## the gas-phase dissociation MgHCl⁺ → MgCl + H⁺
ωB97M-V//ωB97X-D3(BJ) results
remark: not checked against measurements
0 K dissociation energy: 6.04 eV

## cubic SrTiO3 in Pm-3m, interstitial Si
r²SCAN with HSE06 band edges results
remark: a further charge may be stable; a lower state may be missing
q_max (stable charge states): 4 e
lowest stable net charge: 0.00 e

## a-InGaZnO4 (cooling rate 270 K/ps), In atom (neighbours O at 2.07, 2.13, 2.19, 2.20, 2.20 and 2.45 Å; nearest metal Zn at 2.93 Å; 4.3 Å from the defect) at interstitial H (charge 0; as H on metal; nearest metals Zn at 1.8 Å, Zn at 2.0 Å, In at 2.3 Å, Ga at 2.7 Å and Ga at 3.1 Å)
LAK on r²SCAN geometries results
remark: a learned potential made the glass; the isotropic part lacks core polarization; this form is never the stable one in HSE06
¹¹⁵In isotropic hyperfine coupling constant: -58.0 MHz
smallest-magnitude eigenvalue of the In-115 hyperfine matrix: -53.2 MHz
middle eigenvalue of the In-115 hyperfine matrix (ordered by magnitude): -60.0 MHz
principal value of A(¹¹⁵In) with the largest magnitude: -60.8 MHz

## elementary step *HfHN → *HfH + *N on the Hf/N-terminated (100) facet of HfN
harmonic transition-state theory on r²SCAN+rVV10//rev-vdW-DF2 results
remark: the same calculation in rev-vdW-DF2 missed its lab check on barriers; the program warned about an electronic state; the saddle has no imaginary mode on a rigid slab
log₁₀ of the forward rate constant kf (s⁻¹) at 200 °C: -18.8
log₁₀ of the forward rate constant kf (s⁻¹) at 300 °C: -13.4
log₁₀ of the forward rate constant kf (s⁻¹) at 400 °C: -9.6
log10 of the site-normalized backward rate constant in s⁻¹ at unit coverages, 300 °C: 11.4

## ZnO, interstitial Au atom
r2SCAN results
distance between Au and its nearest neighbor O in the +1 charge state: 2.00 Å

## TaOsTe4 in Pmn21, r2SCAN structure, axes a < b < c
PBEsol + Boltzmann transport with a constant relaxation time results
remark: the same calculation in r2SCAN missed its lab check on Hall coefficients for a constant mean free path; without dispersion, so weakly bound layers or chains may lie too far apart; so anisotropic that a polycrystal's value can lie far from the mean
low-field ordinary Hall constant at 295 K for a field applied along the a direction (positive if hole-like): 22.1 ×10⁻¹⁰ m³/C
ordinary RH (B ∥ b, B → 0, 295 K): 15.2 ×10⁻¹⁰ m³/C
weak-field ordinary Hall constant at 295 K for a c-axis field (positive if hole-like): 10.4 ×10⁻¹⁰ m³/C
direction-averaged ordinary low-field Hall coefficient RH at 295 K (negative for electrons): 15.9 ×10⁻¹⁰ m³/C

## Sc(CH3CH(CH2)CH3)Cl2 on the mixed Al/Sc termination of Al3Sc(111)
optB88-vdW//rev-vdW-DF2 results
remark: the same calculation in rev-vdW-DF2 missed its lab check
formation energy relative to Sc(s), CH4(g), HCl(g) and H2(g): -3.26 eV

## Ta(C2H5)Cl4* + H* → TaCl4* + C2H6* on Al-terminated Al3Ta(110)
harmonic transition-state theory on rev-vdW-DF2 results
remark: this method missed its lab check on barriers; the program warned about an electronic state
log10 of the site-normalized backward rate constant in s⁻¹ at unit coverages, 300 °C: -3.7